Formula	Space group	Method	Average interband contribution to Im(ε) in the 800–2500 nm range
Pd6AuIn	P-6m2	r2SCAN meta-GGA	42
TiPt12Zn3	P4/mmm	r2SCAN meta-GGA	43
Pd7Pt5	C2/m	r2SCAN meta-GGA	51
Al6AuBa2Si4	R-3m	r2SCAN meta-GGA	14
GaGeY	P3m1	r2SCAN meta-GGA	39
BaLaPt2Sb2	P-3m1	r2SCAN+rVV10	18
PdSc2Si3	Cm	r2SCAN meta-GGA	48
Ti4CoNiP2	Pm	r2SCAN meta-GGA	38
CuSi2Zr2	C2/m	r2SCAN meta-GGA	27
CuLaPd	P-6m2	r2SCAN meta-GGA	31
AlGeTa	Fdd2	r2SCAN meta-GGA	16
B4Ir3Mg2Rh3	Pm	r2SCAN meta-GGA	18
Ge2PdY	Cmcm	r2SCAN meta-GGA	32
BiRh2Se2	P21/m	r2SCAN meta-GGA	29
Ag5InSr	I-4m2	r2SCAN meta-GGA	50
Ag2BBaS4	I-42m	r2SCAN meta-GGA	8.0
Ag2PdPt3	P-3m1	r2SCAN meta-GGA	43
Au5InSi	P4/mmm	r2SCAN meta-GGA	25
Pd12SiSn3	P4/mmm	r2SCAN meta-GGA	50
NbNiPtRu	Pmmm	r2SCAN meta-GGA	40
Nb5Te4	I4/m	r2SCAN meta-GGA	36
Sc2Pt2Ga3Sn	Cm	r2SCAN meta-GGA	26
Ga5Sc6Zn	Cmmm	r2SCAN meta-GGA	23
NbRh5Ti2	Pbam	r2SCAN meta-GGA	47
Ir2RhTi3	Cmmm	r2SCAN meta-GGA	18
Au2Cu2Pd3	C2/m	r2SCAN meta-GGA	37
InTaZr2	P4/mmm	r2SCAN meta-GGA	26
CoPt3	P-6m2	r2SCAN meta-GGA	49
Ru6SnTa5	P2/m	r2SCAN meta-GGA	27
La4P3Se	Cmmm	r2SCAN+rVV10	0.54
B4MgY	Pbam	r2SCAN meta-GGA	11
Ga11Hf4Zn	P4mm	r2SCAN meta-GGA	29